## CaAlOsO₆ (space group P3̄1c)
DFT-r2SCAN results
unsigned on-site spin magnetic moment (Os, w/ SOC): 0.42 μ_B
total spin magnetic moment with spin-orbit coupling: 0.91 μB per formula unit

## K₃CmF₈ (space group I4/mmm)
DFT-r2SCAN results
absolute local spin moment on curium including SOC: 4.74 μ_B
total spin magnetic moment with spin-orbit coupling: 4.82 μB per formula unit

## Co12Pt17 (space group I-43m)
DFT-r2SCAN results
unsigned on-site spin magnetic moment (Co, w/ SOC): 2.20 μ_B
unsigned on-site spin magnetic moment (Pt, w/ SOC): 0.35 μ_B
total spin magnetic moment with spin-orbit coupling: 31.11 μB per formula unit

## Ba₄PuO₅ (space group I4)
DFT-r2SCAN results
unsigned on-site spin magnetic moment (Pu, w/ SOC): 4.01 μ_B